Simulation summary

ordered W₀.₅Mo₀.₅SSe (Pm), (001) biaxial strain, ε = +1.5% by LDA => me* 0.56 mₑ
Sn2S3Se (Cm), +1.5% biaxial strain in the (100) plane by PBE+D3(BJ) => lowest zone-center optical phonon frequency (negative if imaginary) 65.45 cm^-1